{"formula": "AlGaPN", "sg": "I-4m2", "xc": "PBEsol", "remark": "doubtful: the cell and its end members may not have kept one structure", "energy of mixing from Ga2PN and Al2PN in the P4/mmm structure [meV/atom]": 10.7}